amorphous HfO2 with 6.7 OH/nm², full inhibitor layer of trichloro(propyl)silane (bound by Si(nPr)Cl3 + H* → SiC3H7Cl2* + HCl), 1.19 nm² slab cell, inhibitor loading 2.5 molecules/nm² by r²SCAN+rVV10 (remark: one patch of a glass that a learned potential made) => mean length of the Si-O bonds to the surface 1.61 Å, mean length of the Cl-Hf bonds to the surface 3.03 Å, mean Bader charge of a molecule's largest adsorbed fragment 0.82 e, change in the cell's dipole moment from the uninhibited surface (positive if its positive end points outward) -0.22 e Å
amorphous SiO2 with 4.1 OH/nm², full inhibitor layer of butyltrihydroxysilane (bound by Si(nBu)(OH)3 + H* → SiC4H11O2* + H2O), 1.45 nm² slab cell, inhibitor loading 2.8 molecules/nm² by r²SCAN+rVV10 (remark: one patch of a glass that a learned potential made; the slab has a lower form) => mean length of the Si-O bonds to the surface 1.65 Å, mean Bader charge of a molecule's largest adsorbed fragment 0.86 e, change in the cell's dipole moment from the uninhibited surface (positive if its positive end points outward) -0.06 e Å